Simulation summary

compound; symmetry; theory; remark; mixing enthalpy with respect to C2/m Bi₂InSe₄Cl and C2/m Bi₂InTe₄Cl [meV per atom]
Bi₂InTeSe₃Cl; Cm; r2SCAN; doubtful: the cell and its end members may not have kept one structure; -1.790
Bi₂InTe₃SeCl; Cm; rev-vdW-DF2; doubtful: it includes the strain energy of another functional's geometry; 0.699